{"formula": "Pt-Ni-Zn compound PtNi3Zn4", "sg": "#47", "case": "neutral H interstitial, 32-atom simulation cell", "xc": "DFT-PBEsol", "density of states within about 0.4 eV of the Fermi level [states/eV per atom]": 0.323}
{"formula": "Nb-Ru-Al compound NbRu2Al", "sg": "#225", "case": "Co-on-Ru substitution, sublattice concentration 1/16", "xc": "DFT-HSE06", "remark": "doubtful", "density of states within about 0.4 eV of the Fermi level [states/eV per atom]": 0.217}
{"formula": "tantalum niobium titanium carbide (Ta3Nb2TiC6)", "sg": "#2", "case": "neutral antisite Ti on the Ta sublattice (site 2 of 2), 24-atom simulation cell", "xc": "DFT-HSE06", "density of states within about 0.4 eV of the Fermi level [states/eV per atom]": 0.280}
{"formula": "Zr5Te4", "sg": "I4/m", "xc": "DFT-r2SCAN", "density of states within about 0.4 eV of the Fermi level [states/eV per atom]": 0.633}
{"formula": "Fe-Rh-Pt compound FeRh5Pt4", "sg": "#123", "case": "Ni-on-Pt substitution (site 2 of 2), 12.5% Ni doping", "xc": "DFT-r2SCAN", "remark": "not the ground state; doubtful", "density of states within about 0.4 eV of the Fermi level [states/eV per atom]": 1.240, "spin polarisation near the Fermi level [%]": -5.63, "net spin moment of the cell [μB]": 11.17, "largest spin moment on one atom [μB]": 3.312}
{"formula": "lanthanum palladium silver silicide (La2Pd4AgSi3)", "sg": "#115", "case": "Cu-on-Pd substitution (site 2 of 3), sublattice concentration 1/16", "xc": "DFT-PBEsol", "density of states within about 0.4 eV of the Fermi level [states/eV per atom]": 0.563}
{"formula": "Ti-Sn compound Ti7Sn4", "sg": "#12", "xc": "DFT-PBEsol", "density of states within about 0.4 eV of the Fermi level [states/eV per atom]": 1.028}
{"formula": "Pt-Co-Rh-Ni compound Pt2Co5Rh3Ni6", "sg": "#5", "xc": "DFT-PBEsol", "density of states within about 0.4 eV of the Fermi level [states/eV per atom]": 1.319, "spin polarisation near the Fermi level [%]": -38.65, "largest spin moment on one atom [μB]": 1.893, "energy of mixing from PtCo4Ni3 and PtRh4Ni3 in the Pmm2 structure [meV/atom]": 6.054}